| Compound | Space group | Case | Theory | Remark | Result |
|---|---|---|---|---|---|
| In2Ga2Al2N3AsP2 | P1 | - | PBEsol | - | volume 16.9 Å³ per atom |
| cobalt pyrovanadate(010) surface | C2/m | t_film = 8.5 Å | r2SCAN+rVV10 | - | largest spin moment on one atom 2.609 μB |
| KVS2O8 | R-3 | substitutional F on the O site (4-fold site), 1 out of 32 | LDA+U | - | calculated widest gap near the Fermi level 1.343 eV; calculated gap between filled and empty levels 0.000 eV |
| cesium lithium cadmium oxide CsLiCdO2 | P-1 | - | PBEsol | doubtful: it relaxed to a cell whose proportions differ from the given one's by over 8%; without LO-TO splitting | highest zone-center phonon frequency 489 cm⁻¹ |
| Fe2NiTe2 | Ibam | sheet, 1 layer | BEEF-vdW | - | net magnetic moment 1.19 μB per atom |
| intermetallic CoNi3Al3 | Imm2 | - | r2SCAN+rVV10 | - | net magnetic moment 0.22 μB per atom |
| Ge4C(11-20) surface | R-3m | t_film = 5.6 Å | HSE06 | - | calculated band gap 0.00 eV |
| intermetallic Ti6Ru5Ir | Immm | - | LDA | - | density of states within about 0.4 eV of the Fermi level 0.541 states/eV per atom |
| Hf5ZrC4N2 | P3m1 | - | LDA | - | density of states within about 0.4 eV of the Fermi level 0.180 states/eV per atom |
| Ti2Te | I4/mmm | Hf substituting for Ti, 1 in 18 | HSE06 | - | substitution energy 0.38 eV |
| lanthanum indium oxide LaInO | P4/nmm | - | AM05 | - | density of states within about 0.4 eV of the Fermi level 0.449 states/eV per atom |
| lanthanum tin germanide La5SnGe2 | Fmmm | neutral La vacancy (14-fold site), calculated in a cell of 32 atoms | HSEsol | - | density of states within about 0.4 eV of the Fermi level 0.796 states/eV per atom |
| intermetallic NiAuSn6(100) surface | C2/m | t_film = 9.4 Å | r²SCAN | - | surface energy 0.59 J/m² |
| V2Ru3Ge2 | R3m | (11-20) surface, 4.1 Å film | r2SCAN+SOC | - | density of states within about 0.2 eV of the Fermi level 0.740 states/eV per atom |
| cesium magnesium indium arsenide CsMgInAs2 | C2/m | neutral Cs vacancy, calculated in a cell of 30 atoms | r²SCAN | - | mean outward shift of the defect site's first shell of neighbours -0.024 Å; largest shift of a host atom 0.180 Å |
| antimony telluride | Fdd2 | substitutional Cd on the Sb site, 1 out of 12 | r²SCAN | doubtful: the cells may differ in a second way, such as a distortion that only some of them made, so their differences needn't come from the stated change | substitution energy -0.47 eV |
| Ag2GeS2Te(100) surface | Imm2 | t_film = 4.1 Å | SevenNet-0 (machine-learned potential) | - | surface energy 0.16 J/m² |
| Pb7Se2Te5 | P-1 | substitutional Bi on the Pb site (site 1 of 4), 1 out of 14 | r2SCAN+SOC | doubtful: it includes the strain energy of another functional's geometry | substitution energy 0.79 eV |
| intermetallic Sc2IrCo | Fm-3m | neutral Co on the Ir site, 32-atom supercell, elemental reference states | r²SCAN | - | formation energy 1.87 eV |
| titanium selenide Ti3Se4 | P63/m | substitutional C on the Se site (6-fold site), 1 out of 16 | LDA | doubtful: it includes the strain energy of another functional's geometry | substitution energy 2.55 eV |
| titanium tantalum niobium carbide Ti2TaNbC2 | P3m1 | substitutional Hf on the Ta site (site 1 of 2), x_Hf = 25% | PBEsol | - | density of states within about 0.4 eV of the Fermi level 0.763 states/eV per atom |
| yttrium aluminum carbide Y5Al3C4 | P4/mbm | substitutional B on the C site (next to 2 Al), x_B = 6.25% | LDA | - | density of states within about 0.4 eV of the Fermi level 0.350 states/eV per atom |
| La5PAs4 | Immm | (010) surface, 9.1 Å film | vdW-DF3-opt1 | doubtful: it includes the strain energy of another functional's geometry | surface energy 0.77 J/m² |
| intermetallic RuZnSn4 | I4/mcm | neutral Sn vacancy, calculated in a cell of 24 atoms | r²SCAN | - | mean outward shift of the defect site's first shell of neighbours -0.080 Å; largest shift of a host atom 0.388 Å |